DFT results

| Crystal | Space group | Method | Remark | Top optical phonon [cm⁻¹] |
|---|---|---|---|---|
| HgS4Zn3 | No. 156 | PBEsol | without LO-TO splitting | 338 |
| Al2BeTe4 | No. 82 | PET-OMat-S (machine-learned potential) | without LO-TO splitting | 445 |